First-principles data

Task: estimate the r2SCAN meta-GGA result for Pd6InPo2 [P4mm].
Answer: ρ_calc 10.98 g/cm³, ΔE vs. competing phases 48 meV per atom, energy of cohesion 3.80 eV per atom and density of states at the Fermi level 0.51 per eV per atom

Task: estimate the HSE06 hybrid DFT result for KCaBi [No. 62].
Answer: computed band-gap energy 1.42 eV

Q: What does HSE06 hybrid DFT give for SnF₄ [No. 139]?
A: The computed band-gap energy is 5.67 eV.

Q: What does vdW-DF-cx give for Be2TeSe [P-4m2]?
A: The magnetization M is 0.00 μ_B/atom.